cubic TaVSiO₇ (space group P2₁3) by r2SCAN => magnetic moment 0.00 μB/atom